Computed values

r²SCAN+rVV10 run on α-cristobalite SiO2(101) with 4.9 single silanols per nm², surface O atom (bonded to H and Si, and to V of the adsorbate; level with the adsorbate-free surface's top heavy atom) beside the adsorbed product of the step O-VO(OiPr)2* + H → O-VO(OiPr)(OCMe2)* + H2 (earlier: VO(OiPr)3 binds at O-H and loses OiPr as iPrOH), coverage 0.61 per nm² (remark: the product may have lower forms) finished: length of the O–H bond = 0.97 Å, length of the O–Si bond = 1.66 Å, substrate–adsorbate bond distance d(O–V) = 2.28 Å
r2SCAN run on a-In–Ga–Zn–O with cation ratio In:Ga:Zn = 3:2:1, O atom (bonded to 2 In, 1 Ga and 1 Zn; to 3 In and 1 Zn without the defect; 3.40 Å from the defect) at an O vacancy holding two H (charge +2; as one H on metal and a hydroxyl; the missing O was bonded to 3 In and 1 Ga; nearest metals In at 2.1 Å, In at 2.2 Å, Ga at 2.4 Å, In at 2.4 Å and Ga at 3.7 Å) (remark: such values missed their lab check; a learned potential made the glass) finished: nuclear quadrupole coupling constant C_Q of ¹⁷O = 1.79 MHz, EFG tensor asymmetry = 0.54
harmonic transition-state theory on r²SCAN+rVV10//rev-vdW-DF2 run on reaction Ni(iPr-amd)2* → Ni(CH3CH(CH3)NC(CH2)NCH(CH3)CH3)(iPr-amd)* + H* on Ni/Si-terminated NiSi(111) precovered with 2.6 H per nm², 1.54 nm² cell, iPr-amd: N,N'-diisopropylacetamidinate (remark: the same calculation in rev-vdW-DF2 missed its lab check on clean surfaces' barriers; the layer rearranges into a higher form than its reference, and a lower one may exist; the barrier may be far too high, as the path may not begin at the reactant's lowest pose; may be too fast, as any rise to the separated fragments isn't counted) finished: log10(k1/s⁻¹), forward step, T = 200 °C = -4.3, log10(k1/s⁻¹), forward step, T = 300 °C = -1.3, log10(k1/s⁻¹), forward step, T = 400 °C = 0.8
RPBE run on Ag, diffusion of Ag-site vanadium via Ag vacancies, path: the lowest for long-range travel (remark: a rival form or path lies close; the same calculation in PBEsol missed its lab check) finished: migration volume (positive if pressure raises the barrier) = 2.5 Å³, rate of change of the diffusion barrier with equibiaxial tensile strain in the (111) plane, lowest value over orientations = -22 meV/%, rate of change of the diffusion barrier with equibiaxial tensile strain in the (111) plane, highest value over orientations = -5 meV/%, smallest signed change in migration barrier per unit tensile strain over all orientations, uniaxial stress along [100] = -49 meV/%, upper limit over orientations of the slope of hopping barrier versus tensile strain, uniaxial loading along [100] = 22 meV/%
PBE0-D3(BJ) on r²SCAN+rVV10 geometries run on a-SiCN:H with 21 at.% H (modeled as Si₄₆N₃₂C₂₆H₂₈), reaction Si-C + H2 → Si-H + H-C of one molecule with one Si-C bond, mean over 3 typical bonds (remark: barely checked against measurements; the glass is a bond-switching model; this glass's gap and easiest reactions may be those of defects; probably about 0.2 eV too low, to judge by coupled cluster on molecules) finished: saddle-point energy (isolated molecule + pristine glass taken as zero) = 2.63 eV, activation barrier ΔE‡ referenced to the molecule's most stable precursor state at the bond = 2.64 eV
r²SCAN on r²SCAN+rVV10 geometries run on hydroxylated α-Al₂O₃(0001) (15.3 bridging OH/nm²), C atom (in a molecule with no bond to the surface; bonded to H, 2 C and Zr; one of 5 alike) of intact adsorbed ZrCp(NMe2)3, coverage 0.73 per nm² finished: ground-state q_Bader(C) = -0.22 e, Bader charge of C with the core hole (hole charge included) = -1.28 e, Bader electrons gained by the adsorbate upon core-hole creation (overestimates the charge transfer) = 0.06, peak-to-peak variation of the initial-state carbon 1s shift among like atoms = 0.26 eV
r²SCAN+rVV10 run on SnF₄(001), ligand transfer F* + AlCl(CH3)2 → CH3* + AlFCl(CH3), which hands CH3 to a top Sn atom (originally bonded to 6 F), 1.65 nm² cell finished: d(C–Sn) of the new bond in the product = 2.10 Å
HSE06 ΔSCF on r²SCAN geometries run on zinc-blende ZnS [F-43m], Cl on S's site next to interstitial H, charge 0, atom: Zn with 1 H at 1.70 Å, 3 S at 2.33 to 2.48 Å and 1 Cl at 2.79 Å, 1.7 Å from the defect (remark: such values missed their lab check, which had only other elements) finished: change in zinc 2p binding energy from its perfect-crystal value = -0.11 eV
r²SCAN+rVV10 run on amorphous HfO₂ surface with an OH density of 6.7 nm⁻², reaction O-H* + O-HfCl3* → (O)2HfCl2* + HCl (later ligand exchange; following O-H* + HfCl4 → O-HfCl3* + HCl; the grafted Hf is bonded to one O and one OH of the surface), 1.19 nm² cell (remark: not checked against measurements; may be largely strain; one patch of a glass that a learned potential made) finished: reaction energy to the separated products = 1.18 eV, reaction energy, final state = products on the surface before desorption = 0.73 eV, desorption energy E_des (gaseous product) = 0.46 eV
r²SCAN-D4/SMD//B3LYP-D4 run on the aqueous cleavage of the Sn-O bond of SnF3-OSi(OH)3 (a cluster model of a silicate of Sn) by HF2⁻, 3 further explicit waters, etchant at 1 mol/L, a path on which the metal first binds the new group (remark: this method missed its lab check; includes the metal's uptake of water; the metal may hold too few waters; forms with a further bridge, which can be much lower, were left out) finished: relative Gibbs energy of IM3 (bond unbroken, new non-aqua ligand on the metal center, separated reactants = 0, 25 °C) = -176.1 kJ/mol, G(TS4) − G(separated reactants) for Sn-O cleavage at 25 °C = -122.0 kJ/mol, free energy of the product complex with respect to the isolated reactants at 25 °C = -182.1 kJ/mol
r²SCAN+rVV10 run on Pd_4 cluster on the clean RuAl(110) surface, lowest form found, unreacted with the surface (remark: this method missed its lab check; the program warned about an electronic state; the slab's magnetism may be an artefact) finished: binding energy per atom relative to isolated adatoms (positive = bound) = 0.09 eV, detachment energy of one atom to an isolated adatom = 0.14 eV, binding energy per atom relative to free atoms (positive = bound) = 4.40 eV, splitting energy into 2-atom + 2-atom adsorbed clusters = 0.20 eV
r2SCAN run on diffusion of the pair of substitutional Cu and a vacancy on Si sites in bulk tetragonal WSi2 (remark: this method missed its lab check) finished: energy barrier for migration = 0.57 eV
DD-RSH-CAM run on MgZn3Se4 [P-43m], Cu on Zn's site, an ordered alloy finished: minimum Cu–Se interatomic distance in charge state 0 = 2.47 Å, Δr(Cu) from the lattice site, q = 0 = 0.00 Å, minimum Cu–Se interatomic distance in charge state -1 = 2.46 Å, Δr(Cu) from the lattice site, q = -1 = 0.01 Å
r²SCAN+rVV10 with HSE06 band edges run on stibnite Sb2S3 [Pnma], interstitial N (remark: a lower state may be missing; a further charge may be stable) finished: upper limit of the stable charge-state range = 5 e, lowest thermodynamically stable charge state = -3 e
PW6B95-D3(BJ)//ωB97X-D3(BJ) run on gas-phase protolysis Ti(N(CH3)2)3Cp + CH3OH → Ti(N(CH3)2)3(CH3O) + CpH (remark: the same calculation in ωB97M-V missed its lab check on transition metals' reaction enthalpies) finished: ΔH of reaction at 298 K = 4.7 kJ/mol
DD-RSH-CAM run on Mg₃CdTe₄ [No. 215], Zn substituting for Cd (Zn_Cd), an ordered alloy (remark: spin-orbit coupling matters here, and is left out; a charge may not be stable) finished: (2+/0) thermodynamic transition level above the valence band edge = 0.05 eV, (2+/0) thermodynamic transition level below the conduction band edge = 3.30 eV